First-principles data

LAK with a full core hole on r²SCAN geometries predicts that a random O atom in amorphous In-Ga-Zn-O (In:Ga:Zn = 3:2:1) (defect-free) (remark: such values missed their lab check; a learned potential made the glass) has a centre of gravity of the oxygen K-edge absorption spectrum over 528–548 eV, with 1 eV broadening and calibration to the measured peak of ZnO, averaged across 64 sites of 538.48 eV, a lowest of 64 site-resolved oxygen K-edge absorption centroids (taken from 528 to 548 eV, spectra broadened by 1 eV and calibrated to the experimental ZnO peak) of 537.93 eV, a center of gravity of the O K-edge absorption spectrum between 528 and 548 eV (broadened by 1 eV, calibrated against the measured peak of ZnO, highest of 64 sites) of 539.01 eV, a site-to-site scatter of the normalized first moment of the O K-edge absorption spectrum (1σ, 64 sites) of 0.25 eV, a mean O K-edge absorption centroid energy of the 16 O atoms bonded to 2 In and 1 Ga (window 528–548 eV, broadening 1 eV, energy scale calibrated to the measured peak of ZnO) of 538.32 eV and a mean O K-edge absorption centroid energy of the 6 O atoms bonded to 2 In and 2 Ga (window 528–548 eV, broadening 1 eV, energy scale calibrated to the measured peak of ZnO) of 538.49 eV. RPBE at r²SCAN's lattice gives carbon on the oxygen site neighboring carbon on the oxygen site in HfO2 in Pca21, No. 29 (charge +1, at a 4-fold site of O, C1 symmetry, local vibrational mode: the only one, mainly a stretch of C-C) (remark: its lab check passed, but had no case like this) a vibrational frequency in the harmonic approximation of 1547 cm⁻¹. HSE06 on r²SCAN geometries predicts that an O atom (bonded to 3 Ga; 1.70 Å from the defect) at interstitial H (charge +1; as a hydroxyl; nearest metals Ga at 2.3 Å, Ga at 2.7 Å, In at 2.7 Å, Ga at 2.8 Å and Ga at 2.9 Å) in In-Ga-O in the amorphous phase (In:Ga at. ratio 1:2) (remark: such values missed their lab check; a learned potential made the glass; includes a lasting rearrangement of the glass; the sign means little, as η is near 1) has a ¹⁷O quadrupolar coupling constant C_Q of 4.16 MHz. r²SCAN+rVV10 gives the antipolar Pbca phase of Hf0.75Zr0.25O2 with 6.25% Si substitution on the cation sublattice (stress-free, one quasi-random Hf23Zr7Si2O64 cell) (remark: not checked against measurements) a shortest cell edge in the pseudocubic setting of 4.985 Å, an intermediate edge length of the pseudocubic cell of 5.052 Å and a long-axis lattice parameter of the pseudocubic cell of 5.188 Å. PBEsol gives antipolar orthorhombic Pbca ZrO2 with a gallium cation fraction of 6.25% and a compensating oxygen-vacancy concentration of 1.56% of O sites (clamped to the polar phase's (001) plane at +3% biaxial strain, in its own lowest orientation, one quasi-random Zr30Ga2O63 cell) (remark: not checked against measurements; the polar phase is strongly distorted) a total energy relative to the ferroelectric orthorhombic (Pca2_1) film of 1.0 meV per formula unit. r²SCAN gives an O atom (bonded to 4 Zn; 3.70 Å from the defect) at an O vacancy holding one H (charge -1; as H on metal; the missing O was bonded to 2 In and 2 Zn; nearest metals Zn at 2.1 Å, In at 2.2 Å, In at 2.3 Å, Zn at 2.8 Å and Zn at 3.0 Å) in In-Zn-O in the amorphous phase (In:Zn at. ratio 1:3) (remark: not checked against measurements; a learned potential made the glass; it may ionize in a larger cell; metals trap two of the electrons, and in HSE06 such forms are almost never as stable as charge +1; without the cell's charged background, about 0.2 eV higher per unit of positive charge; with the core hole its sign may differ) an O 1s binding energy shift in the initial-state approximation, relative to the O mean in the pristine film of 0.00 eV and an initial-state oxygen 1s core-electron binding energy minus that of the same atom without the defect of 0.04 eV. r²SCAN with half a core hole gives an O atom (neighbours Zn at 1.95 Å (which has 4 O), Zn at 1.96 Å (5 O), In at 2.21 Å (6 O), In at 2.28 Å (6 O)) in InGaZnO4 (amorphous, low density, 5.53 g/cm³) (defect-free, quenched sample 8, 1 eV broadening, energy scale calibrated to ZnO's measured peak) (remark: not checked against measurements; a learned potential made the glass) an O K-edge σ_abs at peak 1 of 2 of 0.99 Mb and a peak absorption cross section at the oxygen K edge (2nd peak out of 2) of 0.96 Mb. r²SCAN+rVV10 gives a short-circuited metal-insulator-metal stack (metal: Pt(111), insulator: wurtzite AlN(0001)) (8 cation planes thick, fcc Pt strained to fit the film, single domain) (remark: not checked against measurements) an electrode ε2 (lower principal value, matched to film, tensile +) of -3.5 % and a higher principal misfit strain in the electrode fitted to the film (+ tensile, − compressive) of -3.5 %. r²SCAN ΔSCF on r²SCAN+rVV10 geometries predicts that a C atom (in CH3; bonded to 3 H, and to Ge of the surface) of reacted InMe3 (split into C2H6In (on O) and CH3 (on Ge)) on Ge(100)-2×1 surface saturated with H–Ge–Ge–OH dimers, all oriented the same way within a row (coverage 0.78 per nm²) (remark: not checked against measurements; other products may be lower) has a C 1s core-level shift relative to C bonded to 3 H and In in gas-phase InMe3 of -0.51 eV, a ΔEIS(C 1s) relative to C bonded to 3 H and In in gaseous InMe3 of 1.28 eV and a ΔEFS(C 1s) relative to C bonded to 3 H and In in gaseous InMe3 of -1.79 eV. ωB97M-V/C-PCM//B3LYP-D4 gives Si-O bond cleavage in SiF-O by aqueous HF, at a vertex of the Si6O9 prism on the lateral edge between its two triangles, other vertices bearing H (SiO2 cluster model) (3 further explicit waters, etchant at 1 mol/L, associative path) (remark: this method missed its lab check; in ωB97M-V/SMD it lies below a neighboring minimum, so is no barrier from that side) a ΔG(TS3, H transfer) vs. separated reactants at 25 °C of 59.7 kJ mol⁻¹. DD-RSH-CAM gives beryllium on the aluminum site in wurtzite AlN in P63mc, No. 186 (remark: this method missed its lab check) a (+/0) donor level above the valence band of 0.30 eV and a donor ionization energy (+/0) of 6.10 eV. r²SCAN+rVV10 gives a loss peak (mostly the Si-H stretch of SiH bonded to three Si) in the infrared difference spectrum (after less before, reacting groups only, field normal to the surface, 20 cm-1 line width) of the step PH3(g) → PH2* + H* (at two bonded surface atoms (bare Ge and bare Ge)) on H-terminated Si(110) (apart from the reaction site) (1.3 nm² cell) (remark: not checked against measurements; the product may have lower forms) an IR band strength lost per cell, taken as that of one line with the same peak amplitude of 23 km/mol. harmonic transition-state theory on optB88-vdW//rev-vdW-DF2 predicts that the reaction Ta(CH3O)5(NH2)* + H* → Ta(CH3O)4(NH2)* + CH3OH* on N-terminated ε-TaN(10-11) (remark: the same calculation in rev-vdW-DF2 missed its lab check on barriers; a bond is so stretched that an adsorbate may be little more than its pieces) has a log10(k_rev/s⁻¹) at 300 °C, per site at unit coverages of -5.1. PBE0-D3(BJ) on r²SCAN+rVV10 geometries predicts that the reaction Ga-O + H2S → Ga-SH + H-O of one molecule with one Ga-O bond in Ga2O3 glass (lowest found in a search over such bonds) (remark: the same calculation in r2SCAN+rVV10 missed its lab check on reaction energies; a learned potential made the glass; the search is unsure in glasses with a metal; the attacked bond doesn't fully break) has a reaction energy ΔE referenced to the isolated molecule and the bare glass, negative if favorable of -1.15 eV. PBEsol ΔSCF on r²SCAN+rVV10 geometries predicts that a C atom (bonded to 3 F, and to Mo of the surface) of intact adsorbed CF3 on bare Mo(110) (coverage 0.89 per nm²) (remark: not checked against measurements) has a shift in C 1s core ionisation energy (binding energy plus adsorbate-free surface work function) relative to carbon attached to 4 H in CH4 gas of 3.56 eV. LAK with a full core hole on r²SCAN geometries predicts that an O atom (neighbours Zn at 1.94 Å (which has 4 O), Zn at 1.95 Å (4 O), In at 2.11 Å (5 O); 3.9 Å from the defect) at an O vacancy (charge 0; the missing O was bonded to 1 In and 3 Zn; nearest metals Zn at 1.6 Å, Zn at 2.1 Å, Zn at 2.3 Å, In at 2.6 Å and Zn at 3.3 Å) in In-Zn-O in the amorphous phase (In:Zn at. ratio 1:5) (remark: such values missed their lab check; a learned potential made the glass) has a chemical shift of the O K absorption edge onset vs. the same atom with the defect absent of -0.47 eV and an O K-edge XAS centroid shift vs. the same atom in the defect-free structure of 0.18 eV. r²SCAN on HSE06 geometries gives B on N's site next to Mg on B's site in h-BN in P63/mmc (at the measured lattice, charge +2, spin 1/2, about Cs symmetry, nucleus: B with 3 N at 1.53 to 1.62 Å, part of the defect and with the most spin) (remark: in a test radical the isotropic part was over 25% off the all-electron value) a ¹¹B Fermi contact term A_iso of 209 MHz and an A_dip(¹¹B) (A∥ = A_iso + 2A_dip) of 31.4 MHz. DD-PBE0 on HSE06 geometries gives Y on La's site next to Y on La's site in hexagonal La2O3 in P-3m1 (charge +1, spin 1/2, about Cs symmetry, nucleus: La with 7 O at 2.31 to 3.07 Å, 3.07 Å from the atom with the most spin, mean of 2 alike) a ∫(ρ↑ − ρ↓) dV over the atom's Voronoi cell of 0.002 electrons. PBEsol predicts that O in an interstitial site at the mixed dislocation with b = (1/2)⟨111⟩ and a 71° angle between line and Burgers vector in Ta in Im-3m, No. 229 (Burgers vector 1/2⟨111⟩, line along ⟨111⟩, glide plane (110), one defect per 8.5 Å of line) has an O nearest-neighbour distance in bulk of 2.02 Å and a net charge on the oxygen atom from Löwdin population analysis, in the bulk of -0.49 e. r²SCAN+rVV10//rev-vdW-DF2 gives O loss from cyclo[C(CHCHO)CHCHCHCH]* to the surface, giving cyclo[C(CHCH)CHCHCHCH]* + O*, on Rh(100) (remark: not checked against measurements) a reaction energy E_rxn, non-interacting separate adsorbates of -0.09 eV. HSE06 predicts that Bi on Sb's site in Al8SbAs7 in F-43m (an ordered alloy, with the pure elements as reservoirs) (remark: not checked against measurements) has a midgap formation energy of 0.74 eV, a defect charge state q (EF at midgap) of 0.00 e and a defect formation energy ΔHD,q (q = 0, EF = EV) of 0.74 eV. r²SCAN predicts that an O atom (bonded to 2 In and 1 Ga; 3.41 Å from the defect) at two interstitial H from a split H2 (charge 0; as one H on metal and a hydroxyl; the metals nearest to either H are In at 1.9 Å, In at 2.4 Å, Ga at 2.4 Å, In at 2.5 Å and In at 2.9 Å) in amorphous In-Ga oxide (In:Ga = 3:1) (remark: not checked against measurements; a learned potential made the glass; with the core hole its sign may differ) has an O 1s binding energy shift in the initial-state approximation, relative to the O mean in the pristine film of -0.49 eV and an initial-state oxygen 1s core-electron binding energy minus that of the same atom without the defect of -0.06 eV. HSE06 predicts that interstitial H near the interface of SiO2 on Ge(001) (0.4 Å into the amorphous SiO2 from interface 2, bonded to 1 O at charge +1, bonded to 1 O at charge -1) (remark: one site in one model; includes a wider rearrangement of the stack; its rebonding leaves an atom further out short of a bond; the H stays a proton, with its electrons on the stack's own atoms; its depth differs with its charge; this method missed its lab check; includes rebonding) has a configuration coordinate displacement ΔQ for the +1/-1 transition of 13.6 amu^½ Å. RPBE predicts that chlorine on the selenium site neighboring nitrogen on the selenium site in 2H-WSe2 in P63/mmc, No. 194 (2H polytype, at the measured lattice, charge 0, C3v symmetry) has a ⟨d(N–W)⟩ over 3 W neighbors of the defect N of 2.008 Å and a ⟨d(Cl–W)⟩ over 3 W neighbors of the defect Cl of 2.554 Å. r²SCAN-D4//ωB97X-D3(BJ) predicts that the initial complex formed between MoCl4 and CH3CH2OH in the gas phase before protolytic cleavage to Mo(CH3CH2O)Cl3 and HCl (triplet) (remark: not checked against measurements) has a relative enthalpy at 298 K (vs. separated reactants) of -75.0 kJ mol⁻¹. G0W0@ωB97X-D3(BJ)//ωB97X-D3(BJ) gives gaseous Ge(NMe2)4 (name: tetrakis(dimethylamino)germane) a binding energy of the occupied level numbered 13 from the HOMO, degenerate sets counted once of 15.9 eV, a binding energy of the occupied level numbered 14 from the HOMO, degenerate sets counted once of 17.5 eV and a binding energy of the occupied level numbered 15 from the HOMO, degenerate sets counted once of 19.9 eV. r²SCAN+rVV10 gives an orthorhombic (Pca2_1) HfO2(001) ferroelectric capacitor with W(110) electrodes at zero bias (8 cation planes thick, bcc W strained to fit the film, abrupt single-domain model, polarization counted from cubic fluorite, with 1/2 H added for each outermost cation at its top interface, polarized toward the top interface, at the interface that the polarization points toward) (remark: not checked against measurements) an interlayer spacing between the last cation layer of the film and the first electrode layer of 2.61 Å, a Δz_buckling (first electrode layer) of 0.31 Å, a Bader charge summed over the near half of the electrode, per interface area of 1.32 e/nm², a ⟨q_Bader⟩ of the film's outermost H atoms of -0.51 e, a ⟨q_Bader⟩ of the film's outermost O atoms of -1.26 e and a furthest extent of the film's hydrogen beyond its last cation layer towards the electrode of 1.36 Å. rev-vdW-DF2 gives the reaction RuCl2(CO)3* → RuCl(CO)3* + Cl* on Ru(0001) precovered with 13.8 Al per nm² (1.02 nm² cell) (remark: this method missed its lab check on clean surfaces' barriers; an adsorbed state may be short-lived; it may split as it lands) an energy barrier for the surface reaction from the adsorbed initial state of 0.10 eV. r²SCAN predicts that the substitutional-interstitial Co-N pair (Co on the Cu site) in Cu in Fm-3m, No. 225 (108-site supercell, 3.12 Å apart, sharing 3 host neighbours, N beside 6 Cu) (remark: not checked against measurements; a lower filling of the d orbitals may be missing) has a pair binding energy (positive when binding is favorable) of -0.057 eV. HSE06 on r²SCAN geometries predicts that interstitially incorporated Ni in amorphous Si4O5N2 (charge +1, Fermi level at mid-gap, mean over cells' lowest sites) (remark: not checked against measurements; a learned potential made the glass) has an insertion energy relative to an isolated Ni atom of -2.41 eV. r²SCAN on HSE06 geometries gives fluorine on the oxygen site neighboring phosphorus on the silicon site in zircon-type HfSiO4 (charge -1, spin 1/2, about C1 symmetry, nucleus: P with 3 O at 1.66 to 1.78 Å and 1 Si at 2.45 Å, part of the defect and with the most spin) (remark: this charge is never the stable one) a ∫(ρ↑ − ρ↓) dV over the atom's Voronoi cell of 0.503 electrons. HSE06 gives B on Ga's site next to Ca on Ga's site in wurtzite GaN in P63mc (charge 0, spin 1/2, about Cs symmetry, nucleus: Ga with 4 N at 1.88 to 1.96 Å, 1.96 Å from the atom with the most spin, mean of 2 alike) (remark: the isotropic part lacks core polarization) a ⁶⁹Ga A-tensor eigenvalue of least magnitude of -95.1 MHz, a middle principal value of A(⁶⁹Ga) by magnitude of -96.4 MHz and a largest-magnitude principal value of the ⁶⁹Ga hyperfine tensor of -98.5 MHz.